Computed values

[GGA-PBEsol] CdMgTe6Zn4 (Pmm2, No. 25): formation energy = -0.46 eV atom⁻¹
[HSE] CSi5Ti8 (I-4, No. 82): formation energy = -0.65 eV atom⁻¹